Calculated properties

Crystal, Space group, Method, Result
CsSnAs, C2/m, r2SCAN+rVV10, effective electron mass at 4° to the a direction 0.023 m_e; b-axis electron effective mass 0.76 m_e; effective electron mass at 4° to the ab-plane normal 1.4 m_e
InSb3(PO4)6, Pc, DFT (r2SCAN), b-axis electron effective mass 0.67 m_e; effective electron mass at 16° to the a direction 0.73 m_e; effective electron mass at 16° to the ab-plane normal 0.88 m_e
LiCrAmF6, P2_1/c, r2SCAN+U, effective electron mass at 12° to the a direction 5.2 m_e; b-axis electron effective mass 17 m_e; effective electron mass at 12° to the ab-plane normal 27 m_e
C10H9NO6, P-1, r2SCAN+rVV10, effective electron mass at 2° to the a direction 8.0 m_e; effective electron mass at 8° to the [011] direction 38 m_e
Pb6LaO7Cl, C2/m, r2SCAN+rVV10, effective electron mass at 12° to the ab-plane normal 1.5 m_e; effective mass of electrons in the plane perpendicular to that direction 0.52 m_e
RbAc2NpO6(O2), P2/m, DFT (r2SCAN), me* along a 2.0 m_e
Mg2In2Se4S, P-3m1, r2SCAN+rVV10, in-plane (ab) electron effective mass 0.16 m_e; effective electron mass in the c direction 0.19 m_e
FrRbSO4, P3m1, DFT (r2SCAN), in-plane (ab) electron effective mass 0.43 m_e; effective electron mass in the c direction 0.42 m_e
Rb2PbSn2S4, C2/m, r2SCAN+rVV10, b-axis electron effective mass 0.32 m_e; electron effective mass at 4° from the normal to the bc plane 0.45 m_e; me* at 4° from c 1.6 m_e
LiBe2AlSe4, I-42m, DFT (r2SCAN), in-plane (ab) electron effective mass 0.37 m_e; effective electron mass in the c direction 0.54 m_e
gillespite (BaFeSi4O10), -, r2SCAN+U, in-plane (ab) electron effective mass 0.52 m_e; effective electron mass in the c direction 0.61 m_e
Co2CrO5, C2/c, r2SCAN+U, me* along a 1.1 m_e; b-axis electron effective mass 4.1 m_e
Si2H6Se, P4_32_12, r2SCAN+rVV10, in-plane (ab) electron effective mass 1.1 m_e; effective electron mass in the c direction 1.1 m_e
C7H9FO2, C2/c, r2SCAN+rVV10, me* along a 1.3 m_e; b-axis electron effective mass 1.8 m_e
K2CdFeO4, I-4, r2SCAN+U, in-plane (ab) electron effective mass 9.8 m_e; effective electron mass in the c direction 18 m_e
RbNiVO4, R-3, r2SCAN+U, in-plane (ab) electron effective mass 4.0 m_e
RbK2MgCl5, Immm, r2SCAN+rVV10, me* along a 0.44 m_e; effective electron mass in the c direction 0.44 m_e; b-axis electron effective mass 0.50 m_e
Tl2UBr5Cl, I4mm, r2SCAN+rVV10, in-plane (ab) electron effective mass 20 m_e; effective electron mass in the c direction 11 m_e
SrSn3S4, Pm, r2SCAN+rVV10, b-axis electron effective mass 0.24 m_e; electron effective mass at 8° from the normal to the bc plane 0.29 m_e; me* at 8° from c 0.46 m_e
Cs3AuH4, Imm2, r2SCAN+rVV10, b-axis electron effective mass 0.36 m_e; me* along a 0.81 m_e; effective electron mass in the c direction 2.3 m_e
Rb3TlPu2Se6, C2/m, r2SCAN+rVV10, me* along a 5.4 m_e; b-axis electron effective mass 18 m_e
paracelsian (BaAl2Si2O8), -, DFT (r2SCAN), effective electron mass at 3° to the ab-plane normal 0.46 m_e; b-axis electron effective mass 0.49 m_e; effective electron mass at 3° to the a direction 0.50 m_e
NaLi3Ti2O6, C2/m, DFT (r2SCAN), effective electron mass at 4° to the a direction 1.9 m_e; b-axis electron effective mass 3.2 m_e; effective electron mass at 4° to the ab-plane normal 5.0 m_e
C28H28N2O4, P-1, r2SCAN+rVV10, effective electron mass at 10° to the [101] direction 3.8 m_e; effective electron mass at 13° to the a direction 13 m_e; electron effective mass at 8° from the normal to the ac plane 34 m_e